bare, unpassivated amorphous Al2O3, surface Al atom (bonded to 5 O; 3.0 Å below the adsorbate-free surface's top heavy atom) beside reacted ZnEt2 (split into C2H5Zn (on O) and C2H5 (on Al)), coverage 0.90 per nm²
functional: HSE06 ΔSCF on r²SCAN+rVV10 geometries
remark: its lab check passed, but had no case like this; one small patch, and a learned potential made the glass; its calibration, in a metal, may not carry over; other products may be lower
binding energy E_b of the aluminum 2p3/2 level with respect to the vacuum level of the surface without adsorbates (calibrated to one measured line): 80.00 eV